Simulation summary

Crystal  Space group  Method  Mean electron effective mass [m_e]
Li2PbSe3  Imm2, no. 44  LAK  0.35